Computed values

Within Quantum ESPRESSO (PBE, equivalent core), the H₂P–Si(μ-O)Si(O)–OH dimer subjected to −0.5% strain is found to have an O 1s XPS peak shift of 0.09 eV and a left-atom Si 2p BE shift of 1.33 eV.

Within VASP (PBE, initial state), the H₂N–Si–O–Si–H surface dimer under +1.5% strain is found to have an O 1s XPS peak shift of -0.30 eV, a N 1s XPS peak shift of -0.31 eV, a left-atom Si 2p BE shift of 0.57 eV and a Si 2p binding energy shift of the right atom of 0.49 eV.

the H–Si(O)(O)–S–Si–OH surface dimer (ε = +0.5%) was studied in VASP (PBE, half hole), where its O 1s XPS peak shift equals 0.15 eV and its Si 2p binding energy shift of the right atom equals 1.46 eV.

Within r2SCAN ΔSCF with a full core hole, the +0.5%-strained surface terminated by HO–Si–Si(O)–SH dimers is found to have an O 1s XPS peak shift of -0.07 eV and a Si 2p binding energy shift of the right atom of 1.04 eV.

Within Quantum ESPRESSO (PBE, equivalent core), the F–Si(O)–NH–Si–CH₃ dimer system subjected to +1% applied strain is found to have an O 1s XPS peak shift of -1.04 eV, a left-atom Si 2p BE shift of 2.19 eV and a Si 2p binding energy shift of the right atom of 0.92 eV.

Within VASP (PBE, half hole), the Br–Si–O–Si(NH)(O)–Br dimer structure under +2% strain is found to have an O 1s XPS peak shift of -0.66 eV and a Si 2p binding energy shift of the right atom of 3.08 eV.

the HS–Si(O)–O–Si–CH₃ surface dimer at +1% strain was studied in VASP (PBE, initial state), where its O 1s XPS peak shift equals -0.33 eV, its left-atom Si 2p BE shift equals 0.95 eV and its Si 2p binding energy shift of the right atom equals 0.35 eV.

a surface with HS–Si(O)–O–Si–H dimers at a strain of +1% was studied in VASP (PBE, initial state), where its O 1s XPS peak shift equals -0.28 eV, its left-atom Si 2p BE shift equals 0.91 eV and its Si 2p binding energy shift of the right atom equals 0.36 eV.